Simulation summary

* HgCd2Te3 in Cc, interstitial I: the study of a defect (r²SCAN+rVV10, against HSE06's band edges) defect formation energy for a midgap Fermi level, minimized over the allowed atomic chemical potentials 2.50 eV, interstitial formation energy at mid-gap (elemental reference) 1.44 eV
* ordered Mg0.5Zn0.5SnAs2 in I-4, no. 82, vanadium-for-tin substitution: the study of a defect (r²SCAN+rVV10, against HSE06's band edges) defect formation energy for a midgap Fermi level, minimized over the allowed atomic chemical potentials 1.60 eV, ΔHf of the defect at EF = E_VBM + Eg/2 on its energetically preferred site, in its most favorable growth limit 1.60 eV
* LiAlCl4 in P21/c, no. 14, interstitial hydrogen atom: the study of a defect (r²SCAN, against HSE06's band edges) defect formation energy for a midgap Fermi level, minimized over the allowed atomic chemical potentials 2.34 eV
* Hg3SeS2 in Cc, no. 9, interstitial magnesium atom: the study of a defect (r²SCAN+rVV10, against HSE06's band edges) defect formation energy for a midgap Fermi level, minimized over the allowed atomic chemical potentials 0.08 eV, interstitial formation energy at mid-gap (elemental reference) -2.84 eV